PBE0-D3(BJ)//ωB97X-D3(BJ) gives a ligand-transfer intermediate in the gas-phase reaction WH2Cl4 + BH3 → WH3Cl3 + BH2Cl (singlet, with both the old and the new bonds) (remark: not checked against measurements) an enthalpy at 298 K relative to the separated reactants of -130.9 kJ/mol.
ωB97M-V//ωB97X-D3(BJ) predicts that the reactant complex of the gas-phase protolysis ScBr2Cl + HCl → ScBrCl2 + HBr (singlet) (remark: not checked against measurements) has an enthalpy at 298 K relative to the separated reactants of -58.1 kJ/mol.
r2SCAN-D4//ωB97X-D3(BJ) predicts that the reactant complex of the gas-phase protolysis MoOF4 + (CH3)3CNH2 → MoO((CH3)3CNH)F3 + HF (singlet) (remark: not checked against measurements) has an enthalpy at 298 K relative to the separated reactants of -101.6 kJ/mol.
PBE0-D3(BJ)//ωB97X-D3(BJ) gives the reactant complex of the gas-phase ligand exchange MoO2(CH3)Cl + Al(CH3)3 → MoO2(CH3)2 + Al(CH3)2Cl (singlet) (remark: not checked against measurements) an enthalpy at 298 K relative to the separated reactants of -81.7 kJ/mol.
r2SCAN-D4//ωB97X-D3(BJ) gives the exit-channel complex of the gas-phase protolysis Nb(N(CH3)2)5 + HI ⟶ Nb(N(CH3)2)4I + HN(CH3)2 (singlet) (remark: not checked against measurements) an enthalpy at 298 K relative to the separated reactants of -134.8 kJ/mol.
PW6B95-D3(BJ)//ωB97X-D3(BJ) predicts that the reactant complex of the gas-phase ligand exchange AlH(CH3CH(CH3)O)(CH3) + AlH3 → AlH2(CH3CH(CH3)O) + AlH2(CH3) (singlet) (remark: not checked against measurements) has an enthalpy at 298 K relative to the separated reactants of -194.1 kJ/mol.
ωB97M-V//ωB97X-D3(BJ) gives the product complex of the gas-phase silylation MoH2(EtCp)2 + SiH4 → MoH2(EtCp)(SiH3) + EtCpH (singlet; EtCpH: 1-ethylcyclopentadiene) (remark: not checked against measurements) an enthalpy at 298 K relative to the separated reactants of 7.8 kJ/mol.
r2SCAN-D4//ωB97X-D3(BJ) predicts that the pre-reaction complex of the gas-phase protolysis WO2Cl2 + CH3CH2OH → WO2(CH3CH2O)Cl + HCl (singlet) (remark: not checked against measurements) has an enthalpy at 298 K relative to the separated reactants of -54.4 kJ/mol.
PW6B95-D3(BJ)//ωB97X-D3(BJ) gives the reactant complex of the gas-phase protolysis NiCl2 + (CH3)3CNH2 → Ni((CH3)3CNH)Cl + HCl (triplet) (remark: not checked against measurements) an enthalpy at 298 K relative to the separated reactants of -136.5 kJ/mol.
ωB97M-V//ωB97X-D3(BJ) predicts that the post-reactive complex for WCl5 + Al(C2H5)3 → W(C2H5)Cl4 + Al(C2H5)2Cl (ligand exchange, gas phase) (doublet) (remark: not checked against measurements; strong spin-orbit coupling is left out) has an enthalpy at 298 K relative to the separated reactants of -177.7 kJ/mol.
ωB97M-V//ωB97X-D3(BJ) predicts that the reactant complex of the gas-phase abstraction Rh(MeCp)(chd) + OH → Rh(cyclo[C(CH2)CHCHCHCH])(chd) + H2O (doublet; chd: 1,3-cyclohexadiene) (remark: not checked against measurements) has an enthalpy at 298 K relative to the separated reactants of -73.9 kJ/mol.
PW6B95-D3(BJ)//ωB97X-D3(BJ) gives the entrance complex for the Rh(CO)4 + HBr abstraction channel of the gas-phase Br + RhH(CO)4 reaction (doublet) (remark: not checked against measurements) an enthalpy at 298 K relative to the separated reactants of -78.9 kJ/mol.
PBE0-D3(BJ)//ωB97X-D3(BJ) predicts that the product complex of the gas-phase ligand exchange Rh(CH2CHCH2)3 + Al(N(CH3)2)3 → Rh(CH2CHCH2)2(N(CH3)2) + Al(CH2CHCH2)(N(CH3)2)2 (singlet) (remark: not checked against measurements) has an enthalpy at 298 K relative to the separated reactants of -73.5 kJ/mol.
PW6B95-D3(BJ)//ωB97X-D3(BJ) gives the product complex of the gas-phase ligand exchange Ir(acac)(cod) + TiCl4 → Ir(cod)Cl + Ti(acac)Cl3 (singlet; acac: acetylacetonate, cod: 1,5-cyclooctadiene) (remark: not checked against measurements) an enthalpy at 298 K relative to the separated reactants of -121.6 kJ/mol.
PW6B95-D3(BJ)//ωB97X-D3(BJ) gives the reactant complex of the gas-phase ligand exchange MoOF4 + Al(N(CH3)2)3 → MoO(N(CH3)2)F3 + Al(N(CH3)2)2F (singlet) (remark: not checked against measurements) an enthalpy at 298 K relative to the separated reactants of -100.4 kJ/mol.
PW6B95-D3(BJ)//ωB97X-D3(BJ) predicts that the reactant complex of the gas-phase oxidative addition Pt(CH3)2(CO) + H2O → PtH(CH3)2(OH)(CO) (singlet) (remark: not checked against measurements) has an enthalpy at 298 K relative to the separated reactants of -54.9 kJ/mol.
PW6B95-D3(BJ)//ωB97X-D3(BJ) predicts that the product complex of the gas-phase protolysis RhF6 + (CH3)2NNH2 → Rh(CH3N(CH3)NH)F5 + HF (quartet) (remark: not checked against measurements) has an enthalpy at 298 K relative to the separated reactants of -376.9 kJ/mol.
ωB97M-V//ωB97X-D3(BJ) predicts that the product complex of the gas-phase ligand exchange Hf(N(CH3)2)4 + Si2H6 → HfH(N(CH3)2)3 + CH3N(CH3)SiH2SiH3 (singlet) (remark: not checked against measurements) has an enthalpy at 298 K relative to the separated reactants of -3.4 kJ/mol.
ωB97M-V//ωB97X-D3(BJ) gives an intermediate of the gas-phase reaction Hf(N(CH3)2)3Cp + Si(NH2)4 → Hf(N(CH3)2)2(NH2)Cp + Si(NH2)3(N(CH3)2) (singlet, with both the old and the new bonds; second reactant: a molecular model of an amino group; surface modeled: silicon nitride) (remark: not checked against measurements) an enthalpy at 298 K relative to the separated reactants of -45.9 kJ/mol.
PBE0-D3(BJ)//ωB97X-D3(BJ) predicts that the gas-phase complex formed between RhCl(PF3)2 and (CH3)3CNH2 before protolysis releases HCl and leaves Rh((CH3)3CNH)(PF3)2 (singlet) (remark: not checked against measurements) has an enthalpy at 298 K relative to the separated reactants of -166.9 kJ/mol.
PBE0-D3(BJ)//ωB97X-D3(BJ) predicts that the reactant complex of the gas-phase abstraction Mo(PhEt)2 + CH3 → Mo(cyclo[C(CHCH3)CHCHCHCHCH])(PhEt) + CH4 (doublet; PhEt: ethylbenzene) (remark: not checked against measurements) has an enthalpy at 298 K relative to the separated reactants of -5.8 kJ/mol.
PW6B95-D3(BJ)//ωB97X-D3(BJ) predicts that the precursor complex in the gas-phase ligand metathesis of HfF4 with SiCl(CH3)3 giving HfClF3 and SiF(CH3)3 (singlet) (remark: not checked against measurements) has an enthalpy at 298 K relative to the separated reactants of -43.4 kJ/mol.
ωB97M-V//ωB97X-D3(BJ) gives a ligand-transfer intermediate in the gas-phase reaction IrCl(CO)3 + SiH2Cl2 → IrH(CO)3 + SiHCl3 (singlet, whose only reacting bonds are the old Ir-Cl and the new Ir-H) (remark: not checked against measurements) an enthalpy at 298 K relative to the separated reactants of -73.0 kJ/mol.
PBE0-D3(BJ)//ωB97X-D3(BJ) predicts that the post-reactive complex for TaCl5 + Ga(CH3)3 → Ta(CH3)Cl4 + Ga(CH3)2Cl (ligand exchange, gas phase) (singlet) (remark: not checked against measurements) has an enthalpy at 298 K relative to the separated reactants of -82.1 kJ/mol.